Calculated properties

Ba2CaIn2Sb4 in C2/m / rev-vdW-DF2 / average DOS within approximately ±0.2 eV of the Fermi level 0.201 states/eV per atom
Sc5NO5 in #12 / DFT (LDA) (remark: doubtful: it includes the strain energy of another functional's geometry) / ΔEf -3.47 eV per atom
Y3PdAl3Si2 in P-62m, (10-10) surface, 5.9 Å film / hybrid DFT (HSE06) / vacuum work function 3.22 eV
InGa4NAs4 in #160 / DFT (r2SCAN) / volume 21.2 Å^3/atom
Bi2Sb4Se4Te5 in #8 / rVV10 / ΔEf -0.21 eV per atom
La2Ni2SbP in #187, neutral antimony-on-phosphorus antisite, supercell size: 24 atoms, reference: pure elements / PET-OMat-S (machine-learned potential) / energy of formation 0.84 eV
Pt4AuCu in P4/mmm, (101) surface, 10.7 Å film / hybrid DFT (HSE06) (remark: doubtful: it includes the strain energy of another functional's geometry) / surface formation energy 1.58 J/m²
rock salt tin telluride, sodium substituting for tin, 1 in every 16 substituted / r2SCAN+rVV10 (remark: doubtful) / energy of substitution -1.29 eV
Zr4N (1 1 0) surface in #64, thickness t = 11.1 Å / MS-B86bl / average DOS within approximately ±0.2 eV of the Fermi level 0.935 states/eV per atom
Nb2W2S5Se3 in #1, tellurium substituting for selenium (site 3 of 3), 1 in every 6 substituted / rVV10 / energy of substitution 0.77 eV
Cu2NiO3 in #59 / DFT (LDA) (remark: not the ground state) / average DOS within approximately ±0.4 eV of the Fermi level 0.582 states/eV per atom / degree of spin polarisation around EF 1.02 % / highest spin magnetic moment among all atomic sites 1.228 μ_B
MgPt5Pd2 in #12, nickel substituting for palladium, 1 in every 8 substituted / HSE12s (remark: doubtful: the run may have ended in a false, metastable or unconverged electronic or spin state) / average DOS within approximately ±0.4 eV of the Fermi level 0.653 states/eV per atom
AgCuS (silver copper sulfide) in #62, (1 0 0) surface plane, thickness t = 4.0 Å / r2SCAN+D3(BJ)-ATM / VBM depth below vacuum 3.32 eV
EuFCl in P4/nmm, Br substituting for Cl, 1 in 8 / OFR2 / net spin magnetisation per cell 56 μ_B / highest spin magnetic moment among all atomic sites 6.477 μ_B
Pd6InSb in #123, neutral indium-on-antimony antisite, 32-atom supercell / hybrid DFT (HSE06) / average DOS within approximately ±0.4 eV of the Fermi level 0.357 states/eV per atom
Ca2Zn3Ge in #26 / hybrid DFT (HSE06) / average DOS within approximately ±0.4 eV of the Fermi level 0.287 states/eV per atom
SmTl3 (1 1 1) surface in #221, thickness t = 5.5 Å / SevenNet-l3i5 (machine-learned potential) / surface formation energy 0.38 J/m²
NaBTiO4 in #82 / DFT (r2SCAN) / unit cell dimension a 4.922 Å / lattice parameter c 7.281 Å
ZnBiInS4 in #74, neutral zinc-site vacancy, 28-atom supercell / DFT (LDA) / calculated E_gap (HOMO-LUMO) 0.000 eV
TiPd2Sn in #139 / DFT (r2SCAN) / average DOS within approximately ±0.2 eV of the Fermi level 0.500 states/eV per atom / Fermi-surface average of vF 3.170 10⁵ m/s
Rb2AgRhCl6 in #164 / r2SCAN+D3(BJ)-ATM / effective mass of electrons 1.30 m0
RbO2F2 (0 1 0) surface in #12, thickness t = 8.8 Å / MS-B86bl (remark: doubtful: it includes the strain energy of another functional's geometry) / surface formation energy 0.10 J/m²
NbMo3S4Se4 in #25, antimony substituting for selenium (next to 3 Mo), 1 in every 8 substituted / DFT (r2SCAN) (remark: doubtful: it includes the strain energy of another functional's geometry) / energy of substitution 2.03 eV
Sc3Cu2Zn in #164 / DFT (PBEsol) / average DOS within approximately ±0.4 eV of the Fermi level 0.878 states/eV per atom